DFT results

Calculations on rhombohedral NdOF in R-3m with rev-vdW-DF2 (remark: 4f moments left out) yield a magnetic moment of 0.00 μB/atom.
Calculations on TiW2Re in F-43m with r2SCAN meta-GGA yield a magnetic moment of 0.00 μB/atom.
Calculations on MgCu2 in P63/mmc with r2SCAN meta-GGA yield a magnetic moment of 0.00 μB/atom.
Calculations on NbNiSi2 in Pnma with r2SCAN meta-GGA yield a magnetic moment of 0.00 μB/atom.
With rev-vdW-DF2, we obtain for Ba2Cd(BO3)2 in C2/m a magnetic moment of 0.00 μB/atom.
Calculations on Ca2BiMnO6 in P21/c with r2SCAN meta-GGA yield a magnetic moment of 0.00 μB/atom.
Calculations on HfZrN in Cmmm with r2SCAN meta-GGA yield a magnetic moment of 0.00 μB/atom.
With r2SCAN meta-GGA, we obtain for La3Si6N11 in P4bm a magnetic moment of 0.00 μB/atom.
Calculations on ZnV3O8 in Iba2 with r²SCAN+U (remark: the magnetic order is undecided) yield a magnetic moment of 0.08 μB/atom.
Calculations on Na3Y3(BO3)4 in P63mc with r²SCAN+rVV10 yield a magnetic moment of 0.00 μB/atom.
With r2SCAN meta-GGA, we obtain for Ba3CrO6 in Cmc21 a magnetic moment of 0.00 μB/atom.
With DFT (PBEsol), we obtain for gallium orthophosphate (GaPO4) in F-43m a magnetic moment of 0.00 μB/atom.